* amorphous WO3 slab model of tungsten native oxide with 4.1 OH/nm² relative to an amorphous SiO2 slab with 4.1 OH/nm², initial uptake of bis(cyclopentadienyl)dimethylhafnium with no inhibitor, p_precursor = 10 Pa: transition-state theory on optB88-vdW//r2SCAN+rVV10 (no better than guessing on published processes) (remark: r2SCAN+rVV10 missed its lab check on sticking probabilities; first steps on ideal surfaces, not a film's selectivity; one patch of a glass that a learned potential made; the slab has a lower form; this approach missed its lab check on selectivity) log10 of the uptake rate on oxidised W over that on SiO2 at 150 °C 0.0, log10 of the uptake rate on oxidised W over that on SiO2 at 250 °C 0.0, log10 of the uptake rate on oxidised W over that on SiO2 at 350 °C 0.0